DFT results

Formula & Case & Method & Remark & Result \\
\hline
pair of neutral Mo and Re atoms in vacuum & stationary Re atom bombarded by Mo at the stated lab energy, classical treatment, repulsive wall only, lowest state found & scalar-relativistic r2SCAN & not checked against measurements & nuclear stopping cross-section S_n(E) at E = 152 eV 318 eV Å²; nuclear stopping cross-section S_n(E) at E = 455 eV 655 eV Å²; nuclear stopping cross-section S_n(E) at E = 1515 eV 1310 eV Å²; nuclear stopping cross-section S_n(E) at E = 4546 eV 2210 eV Å² \\
pair of neutral S and Te atoms in vacuum & stationary Te atom bombarded by S at the stated lab energy, classical treatment, repulsive wall only, lowest state found & scalar-relativistic r2SCAN & not checked against measurements; the basis may hold a barely bound electron too tightly & nuclear stopping cross-section S_n(E) at E = 3754 eV 777 eV Å² \\
pair of neutral Si and Sn atoms in vacuum & stationary Sn atom bombarded by Si at the stated lab energy, classical treatment, repulsive wall only, lowest state found & scalar-relativistic r2SCAN & not checked against measurements & nuclear stopping cross-section S_n(E) at E = 124 eV 148 eV Å²; nuclear stopping cross-section S_n(E) at E = 371 eV 270 eV Å²; nuclear stopping cross-section S_n(E) at E = 1237 eV 469 eV Å² \\
an isolated pair of neutral Rb and Pd atoms & lowest electronic state found, classical scattering by the repulsive part of the potential, Rb striking Pd at rest, by laboratory energy & scalar-relativistic r2SCAN & not checked against measurements & nuclear stopping cross-section S_n(E) at E = 180 eV 413 eV Å²; nuclear stopping cross-section S_n(E) at E = 541 eV 808 eV Å²; nuclear stopping cross-section S_n(E) at E = 1803 eV 1530 eV Å²; nuclear stopping cross-section S_n(E) at E = 5409 eV 2400 eV Å² \\
pair of neutral Rh and Lu atoms in vacuum & stationary Rh atom bombarded by Lu at the stated lab energy, classical treatment, repulsive wall only, lowest state found & scalar-relativistic r2SCAN & not checked against measurements & nuclear stopping cross-section S_n(E) at E = 270 eV 583 eV Å²; nuclear stopping cross-section S_n(E) at E = 810 eV 1190 eV Å²; nuclear stopping cross-section S_n(E) at E = 2700 eV 2380 eV Å²; nuclear stopping cross-section S_n(E) at E = 8101 eV 4050 eV Å² \\
pair of neutral Be and Co atoms in vacuum & stationary Co atom bombarded by Be at the stated lab energy, classical treatment, repulsive wall only, lowest state found & scalar-relativistic r2SCAN & not checked against measurements & nuclear stopping cross-section S_n(E) at E = 115 eV 42.5 eV Å²; nuclear stopping cross-section S_n(E) at E = 346 eV 69.5 eV Å²; nuclear stopping cross-section S_n(E) at E = 1153 eV 97.9 eV Å²; nuclear stopping cross-section S_n(E) at E = 3459 eV 117 eV Å² \\
pair of neutral P and Tc atoms in vacuum & stationary Tc atom bombarded by P at the stated lab energy, classical treatment, repulsive wall only, lowest state found & scalar-relativistic r2SCAN & not checked against measurements & nuclear stopping cross-section S_n(E) at E = 132 eV 178 eV Å²; nuclear stopping cross-section S_n(E) at E = 395 eV 331 eV Å²; nuclear stopping cross-section S_n(E) at E = 1316 eV 553 eV Å²; nuclear stopping cross-section S_n(E) at E = 3949 eV 799 eV Å² \\
pair of neutral Si and Nb atoms in vacuum & stationary Nb atom bombarded by Si at the stated lab energy, classical treatment, repulsive wall only, lowest state found & scalar-relativistic r2SCAN & not checked against measurements & nuclear stopping cross-section S_n(E) at E = 130 eV 176 eV Å²; nuclear stopping cross-section S_n(E) at E = 391 eV 315 eV Å²; nuclear stopping cross-section S_n(E) at E = 1302 eV 505 eV Å²; nuclear stopping cross-section S_n(E) at E = 3907 eV 722 eV Å² \\
pair of neutral Ni and Se atoms in vacuum & stationary Se atom bombarded by Ni at the stated lab energy, classical treatment, repulsive wall only, lowest state found & scalar-relativistic r2SCAN & not checked against measurements & nuclear stopping cross-section S_n(E) at E = 174 eV 305 eV Å²; nuclear stopping cross-section S_n(E) at E = 523 eV 590 eV Å²; nuclear stopping cross-section S_n(E) at E = 1743 eV 1080 eV Å²; nuclear stopping cross-section S_n(E) at E = 5230 eV 1650 eV Å² \\
pair of neutral Ca and Zr atoms in vacuum & stationary Zr atom bombarded by Ca at the stated lab energy, classical treatment, repulsive wall only, lowest state found & scalar-relativistic r2SCAN & not checked against measurements & nuclear stopping cross-section S_n(E) at E = 144 eV 254 eV Å²; nuclear stopping cross-section S_n(E) at E = 432 eV 460 eV Å²; nuclear stopping cross-section S_n(E) at E = 1439 eV 786 eV Å²; nuclear stopping cross-section S_n(E) at E = 4318 eV 1140 eV Å² \\
an isolated pair of neutral Zn and Y atoms & lowest electronic state found, classical scattering by the repulsive part of the potential, Zn striking Y at rest, by laboratory energy & scalar-relativistic r2SCAN & not checked against measurements & nuclear stopping cross-section S_n(E) at E = 174 eV 347 eV Å²; nuclear stopping cross-section S_n(E) at E = 521 eV 636 eV Å²; nuclear stopping cross-section S_n(E) at E = 1735 eV 1180 eV Å²; nuclear stopping cross-section S_n(E) at E = 5206 eV 1880 eV Å² \\
pair of neutral Li and Cs atoms in vacuum & stationary Li atom bombarded by Cs at the stated lab energy, classical treatment, repulsive wall only, lowest state found & scalar-relativistic r2SCAN & not checked against measurements & nuclear stopping cross-section S_n(E) at E = 2015 eV 488 eV Å²; nuclear stopping cross-section S_n(E) at E = 6045 eV 731 eV Å²; nuclear stopping cross-section S_n(E) at E = 20151 eV 1000 eV Å²; nuclear stopping cross-section S_n(E) at E = 60452 eV 1190 eV Å² \\
an isolated pair of neutral P and In atoms & lowest electronic state found, classical scattering by the repulsive part of the potential, In striking P at rest, by laboratory energy & scalar-relativistic r2SCAN & not checked against measurements & nuclear stopping cross-section S_n(E) at E = 471 eV 609 eV Å²; nuclear stopping cross-section S_n(E) at E = 1412 eV 1120 eV Å²; nuclear stopping cross-section S_n(E) at E = 4707 eV 1970 eV Å²; nuclear stopping cross-section S_n(E) at E = 14121 eV 2840 eV Å² \\
pair of neutral Ar and Xe atoms in vacuum & stationary Ar atom bombarded by Xe at the stated lab energy, classical treatment, repulsive wall only, lowest state found & scalar-relativistic r2SCAN & this method missed its lab check on noble gases' repulsion below 80 eV & nuclear stopping cross-section S_n(E) at E = 429 eV 805 eV Å²; nuclear stopping cross-section S_n(E) at E = 1286 eV 1380 eV Å²; nuclear stopping cross-section S_n(E) at E = 4287 eV 2220 eV Å²; nuclear stopping cross-section S_n(E) at E = 12860 eV 3210 eV Å² \\
pair of neutral Ca and Cu atoms in vacuum & stationary Ca atom bombarded by Cu at the stated lab energy, classical treatment, repulsive wall only, lowest state found & scalar-relativistic r2SCAN & not checked against measurements & nuclear stopping cross-section S_n(E) at E = 259 eV 391 eV Å²; nuclear stopping cross-section S_n(E) at E = 776 eV 698 eV Å²; nuclear stopping cross-section S_n(E) at E = 2586 eV 1240 eV Å²; nuclear stopping cross-section S_n(E) at E = 7757 eV 1860 eV Å² \\
pair of neutral C and Rb atoms in vacuum & stationary C atom bombarded by Rb at the stated lab energy, classical treatment, repulsive wall only, lowest state found & scalar-relativistic r2SCAN & not checked against measurements & nuclear stopping cross-section S_n(E) at E = 812 eV 453 eV Å²; nuclear stopping cross-section S_n(E) at E = 2435 eV 763 eV Å²; nuclear stopping cross-section S_n(E) at E = 8116 eV 1130 eV Å²; nuclear stopping cross-section S_n(E) at E = 24347 eV 1440 eV Å² \\